## Fe6InGaB in P-6, spins ferromagnetic
HSE06 hybrid DFT results
remark: doubtful: it includes the strain energy of another functional's geometry
ΔH_f: 0.0 eV atom⁻¹

## ZrTaPd8 in Cmmm
DFT (PBEsol) results
ΔH_f: -0.2 eV atom⁻¹

## MoFe3B4 in Pm
DFT (PBEsol) results
ΔH_f: -0.4 eV atom⁻¹

## TiV2AlC2 in P6_3/mmc
DFT-LDA results
ΔH_f: -0.7 eV atom⁻¹

## TiNbRu3Al3 in Pmm2
vdW-DF2 results
remark: doubtful: it includes the strain energy of another functional's geometry
ΔH_f: -0.4 eV atom⁻¹

## In5PAs4 in I4/mmm
AM05 results
remark: doubtful: it includes the strain energy of another functional's geometry
ΔH_f: 0.0 eV atom⁻¹

## NiAgAs in F-43m
DFT (PBEsol) results
ΔH_f: 0.1 eV atom⁻¹

## ordered WSe1.5Te0.5 in R3m
HSE06 hybrid DFT results
remark: doubtful: it includes the strain energy of another functional's geometry
ΔH_f: -0.4 eV atom⁻¹

## Y6Ga2O in Fm-3m
DFT (PBEsol) results
ΔH_f: -0.9 eV atom⁻¹

## Cu4PtAl5 in P4/mmm
AM05 results
ΔH_f: -0.3 eV atom⁻¹

## V6Ga2C in P4/mmm
AM05 results
remark: doubtful: it includes the strain energy of another functional's geometry
ΔH_f: -0.3 eV atom⁻¹

## Hf4NiGaN2 in P-6m2
RPA@r2SCAN results
ΔH_f: -1.0 eV atom⁻¹

## C10H10I4N2Zn in P21/c
HSE06+D3(BJ) results
remark: doubtful: the cell isn't fully relaxed
ΔH_f: -0.2 eV atom⁻¹

## Ruddlesden-Popper distrontium stannate in I4/mmm
revTPSS results
ΔH_f: -2.5 eV atom⁻¹

## ordered Hf0.5Ti0.5Te2 in C2/m
BEEF-vdW results
ΔH_f: -0.7 eV atom⁻¹

## ZrRhGa in P6_3/mmc
vdW-DF-cx results
ΔH_f: -0.8 eV atom⁻¹